Computed values

1. AlN, layered hexagonal, buckling suppressed by constraint, cation-site dopants Sr (4.17%) and Ge (4.17%), cell and ions relaxed to zero stress, single Al44Sr2Ge2N48 SQS cell: HSE06 on r2SCAN+rVV10 geometries (remark: not checked against measurements) energy relative to the wurtzite phase 278.2 meV per formula unit
2. beryllium and hafnium co-doped zinc blende AlN, 12.5 at.% Be and 12.5 at.% Hf on the cation sublattice, cell and ions relaxed to zero stress, single Al36Be6Hf6N48 SQS cell: r²SCAN (remark: not checked against measurements) energy relative to the wurtzite phase 43.3 meV per formula unit
3. rock salt Al0.67Sc0.33N with C on 4.17% of the anion sites and O on 4.17% of the anion sites, cell and ions relaxed to zero stress, single Al32Sc16C2N44O2 SQS cell: GGA-PBEsol (remark: the same calculation in r2SCAN+rVV10 missed its lab check) energy relative to the wurtzite phase 42.6 meV per formula unit
4. rs-ZnS with 25 cation% Mg, cell and ions relaxed to zero stress, single Zn36Mg12S48 SQS cell: GGA-PBEsol (remark: the same calculation in r2SCAN+rVV10 missed its lab check) energy relative to the wurtzite phase 364.8 meV per formula unit
5. Al0.67Sc0.33N, layered hexagonal, buckling suppressed by constraint, cation-site dopants Mg (8.33%) and Si (8.33%), cell and ions relaxed to zero stress, single Al24Sc16Si4Mg4N48 SQS cell: LDA (remark: not checked against measurements) energy relative to the wurtzite phase 41.4 meV per formula unit
6. zinc blende ZnO with In on 12.5% of the cation sites and compensating vacancies on 6.25% of the cation sites, stress-free, one quasi-random Zn39In6O48 cell: HSE06 on r2SCAN+rVV10 geometries (remark: not checked against measurements) energy relative to the wurtzite phase 38.4 meV per formula unit
7. AlN, layered hexagonal, buckling suppressed by constraint, cation-site dopants Sr (8.33%) and Si (8.33%), cell and ions relaxed to zero stress, single Al40Sr4Si4N48 SQS cell: LDA (remark: not checked against measurements) energy relative to the wurtzite phase 268.4 meV per formula unit
8. layered hexagonal (held flat) GaN with Li on 2.08% of the cation sites and Si on 4.17% of the cation sites, stress-free, one quasi-random Ga45Si2LiN48 cell: HSE06 on r2SCAN+rVV10 geometries (remark: not checked against measurements) energy relative to the wurtzite phase 471.7 meV per formula unit
9. zb-Zn0.67Mg0.33O:Y with Y on 12.5% of cation sites and compensating cation vacancies on 6.25%, cell and ions relaxed to zero stress, single Zn23Mg16Y6O48 SQS cell: LDA (remark: not checked against measurements) energy relative to the wurtzite phase 30.3 meV per formula unit
10. zb-ZnO:Y with Y on 12.5% of cation sites and compensating cation vacancies on 6.25%, cell and ions relaxed to zero stress, single Zn39Y6O48 SQS cell: HSE06 on r2SCAN+rVV10 geometries (remark: not checked against measurements) energy relative to the wurtzite phase 21.2 meV per formula unit
11. AlN, layered hexagonal, buckling suppressed by constraint, cation-site dopants Li (12.5%) and Hf (25%), cell and ions relaxed to zero stress, single Al30Hf12Li6N48 SQS cell: r²SCAN (remark: not checked against measurements) energy relative to the wurtzite phase 41.1 meV per formula unit
12. AlN, layered hexagonal, buckling suppressed by constraint, cation-site dopants Be (25%) and Si (25%), cell and ions relaxed to zero stress, single Al24Be12Si12N48 SQS cell: r²SCAN (remark: not checked against measurements) energy relative to the wurtzite phase 373.2 meV per formula unit
13. rock salt Al0.75Sc0.25N with Mg on 8.33% of the cation sites and Si on 8.33% of the cation sites, stress-free, one quasi-random Al28Sc12Si4Mg4N48 cell: HSE06 on r2SCAN+rVV10 geometries (remark: the same calculation in r2SCAN+rVV10 missed its lab check) energy relative to the wurtzite phase 201.3 meV per formula unit
14. magnesium and silicon co-doped zinc blende Al0.75Sc0.25N, 4.17 at.% Mg and 4.17 at.% Si on the cation sublattice, cell and ions relaxed to zero stress, single Al32Sc12Si2Mg2N48 SQS cell: r2SCAN+rVV10 (remark: not checked against measurements) energy relative to the wurtzite phase 111.9 meV per formula unit